First-principles data

formula; symmetry; case; theory; remark; result
IrPTe; P213, no. 198; (001)-oriented surface, 15.1 Å thick layer; SG4; doubtful: it includes the strain energy of another functional's geometry; surface energy σ 1.37 J m⁻²
IrTe5; C2/m, no. 12; -; DFT-PBEsol; -; density of states within about 0.2 eV of the Fermi energy 0.461 states/eV per atom
Tl2PbHfSe4; C2/c, no. 15; neutral Pb-on-Tl antisite, 32-atom cell, chemical potentials of the pure elements; MS0; doubtful: it includes the strain energy of another functional's geometry; defect formation enthalpy ΔH_f 1.16 eV
V2MoB6; P6/mmm, no. 191; Ti-on-vanadium substitution, substituted fraction x = 1/6; BLYP; -; density of states within about 0.4 eV of the Fermi energy 0.415 states/eV per atom
CaPd2P2; P2/m, no. 10; neutral B in an interstitial position, supercell size: 30 atoms; DFT-r2SCAN; -; density of states within about 0.4 eV of the Fermi energy 0.300 states/eV per atom
TaSiC2; Cm, no. 8; (010)-oriented surface, 8.1 Å thick layer; r²SCAN+SOC; doubtful: it includes the strain energy of another functional's geometry; surface energy σ 2.05 J m⁻²
CuC3NH4I; P-1, no. 2; sheet, 1L nanosheet; HISS; -; calculated energy band gap 2.30 eV
YTaN2; R-3m, no. 166; La-on-Y substitution, substituted fraction x = 1/7; DFT-PBEsol; -; substitutional energy 1.17 eV